compound  space group  theory  density of states at the Fermi energy [per eV per atom]
CaMn2C2 (calcium manganese carbide)  Fddd  r2SCAN meta-GGA  0.48
intermetallic La2Pd3PtAl4  P-4m2  r2SCAN meta-GGA  0.73
intermetallic LaRh3Pt2  P6/mmm  r2SCAN meta-GGA  0.74
intermetallic La5Ir3Al2  I2_13  r2SCAN meta-GGA  1.01
YCoB4 (yttrium cobalt boride)  I4/mmm  r2SCAN meta-GGA  0.22
MnRu6Si5 (manganese ruthenium silicide)  Cmmm  r2SCAN meta-GGA  0.24
intermetallic HfTa4Fe5  P4/mmm  r2SCAN meta-GGA  0.60
intermetallic TiPd8Sn2  C2/m  r2SCAN meta-GGA  0.46